ordered In₀.₇₅Al₀.₂₅As (P3m1, #156) / r2SCAN (remark: without LO-TO splitting) / highest-frequency Γ mode without LO–TO splitting 353 1/cm
Ti₃Mo₂Pt (P4/mmm, #123), P = 4 GPa / MS2 / density of states N(E) averaged over approximately EF ± 0.2 eV 0.998 states/eV per atom